Calculated properties

We ran r²SCAN+rVV10 on the (11-20) face of rhombohedral CuBiS2 (R-3m) (10.4 Å thick layer) and found that its calculated band gap is 0.7 eV. In the lab, bulk CuBiS2 (Pnma) shows a band gap of 1.65 eV (approximate value).
When the (0 0 1) face of monoclinic K2OsBr6 (C2/m) (17.8 Å thick layer) is calculated with HSE06, the electron affinity is 4.6 eV.
When tetragonal Mo4Cr5 (I4/mmm) is calculated with r2SCAN, the density of states within about 0.2 eV of the Fermi level is 0.613 states/eV per atom.
When a neutral Pt vacancy (site 2 of 2) in orthorhombic K3Pt2O4 (Cmcm) (vs. pure elements, 36 atoms/cell) is calculated with PBEsol, the formation energy is 1.9 eV.